Simulation summary

Within PBEsol, SnTiO4 (Pmma) (2 + 2 superlattice) is found to have a calculated band gap of 2.11 eV.
Within HSE06, Al3RuCo2 (P4/mmm) is found to have a formation energy of -0.59 eV/atom.
Sn2HfGeO8 (P2/m) was studied in MS2, where its calculated smallest direct gap equals 2.011 eV.
Within r2SCAN, Cs2KZrOH5 (I4mm) (+0.5% uniaxial strain along [100]) is found to have an energy relative to the unstrained cell of 0.049 meV/atom and a uniaxial stress, positive in tension of 0.150 GPa.
Ga3In2P2As3 (Imm2) (+2% biaxial strain in the (001) plane) was studied in HSE06, where its lowest optical phonon at the zone centre (negative if imaginary) equals 54.06 cm⁻¹.
Within r2SCAN, ZrS2 (C2/m) is found to have an elastic Debye temperature of 341.4 K.
Within PBEsol, Mg2Na2SbP (P4/nmm) (2 + 2 superlattice) is found to have a volume of 24.0 Å³/atom.
Within PBEsol, ZnBeS2 (I-42d) is found to have a calculated smallest direct gap of 2.974 eV.
Within PBEsol, IrRhMo2 (Pmmm) is found to have a transverse speed of sound in a polycrystal of 3.576 km/s and an elastic Debye temperature of 486.3 K.
Within r2SCAN, NbInO4 (Pnc2) (-2.4% biaxial strain in the (001) plane) is found to have a static dielectric constant of 17.8.
Within r2SCAN-L, Cd3Se2Te (P3m1) is found to have a volume of 31.3 Å³/atom.
Y2GaInN4 (R3m) (+2.4% uniaxial strain along [11-20]) was studied in PBEsol, where its energy relative to the unstrained cell equals 3.182 meV/atom and its uniaxial stress, positive in tension equals 2.633 GPa.